## B3 beryllium selenide, sheared by +4.5% between the [001] and [110] axes
PET-OMat-S (machine-learned potential) results
mean lattice thermal conductivity at 300 K: 96.42 W/(m K)
mean lattice thermal conductivity at 300 K with a single isotope of each element: 218.9 W/(m K)

## TaWCSe2 in P3m1
BEEF-vdW results
formation energy: -0.47 eV per atom

## Lu5C in R-3m, constrained to the Sc5C lattice
PBEsol results
mean distance to the nearest neighbour: 2.746 Å
mean distance from the Lu site to its first shell of neighbours: 3.124 Å

## InGa3AsBi3 in R3m
r²SCAN+SOC results
volume: 31.4 Å³ per atom

## Ta3MoSiP3 in Amm2
PBEsol results
lowest optical phonon at the zone centre (negative if imaginary): 87.04 cm⁻¹
electron-phonon coupling constant λ: 0.162
electrons' mean free path at 300 K: 12.58 nm

## SrAgSCl in P4/nmm
HSE06 results
calculated smallest direct gap: 2.204 eV

## Ca4Pd4LiZn in C2/m
r²SCAN results
lowest optical phonon at the zone centre (negative if imaginary): 77.90 cm⁻¹

## BaAu2P4 in Fddd, +1% (010) biaxial strain
HISS results
calculated band gap: 0.84 eV

## KLiCdSe2 in P3m1
PET-MAD-S 1.6 (machine-learned potential) results
lowest optical phonon at the zone centre (negative if imaginary): 64.76 cm⁻¹
mean lattice thermal conductivity at 300 K: 2.107 W/(m K)
lattice thermal conductivity across the c axis at 300 K: 2.552 W/(m K)
lattice thermal conductivity along the c axis at 300 K: 1.217 W/(m K)
mean lattice thermal conductivity at 300 K with a single isotope of each element: 2.135 W/(m K)

## rocksalt burnt lime in Fm-3m, (111) plane strained biaxially by +1.6%, remaining dimensions unchanged
rigid-ion Morse (force field) results
energy relative to the unstrained cell: 5.615 meV/atom
mean in-plane stress, positive in tension: 3.975 GPa

## Cs2NaTaSe4 in I-42m
optB88-vdW results
mean electron effective mass: 0.77 electron masses

## YPdZn in Cmcm
PET-OMAD-S (machine-learned potential) results
formation energy: -0.73 eV per atom